Co4PdPt3 intermetallic (space group Cm, no. 8) ([100]–[010] shear strain: +2.25%) was studied in r2SCAN meta-GGA, where its density of states within about 0.2 eV of the Fermi level equals 0.698 states/eV per atom, its spin polarisation near the Fermi level equals -65.79 % and its largest spin moment on one atom equals 2.137 μB.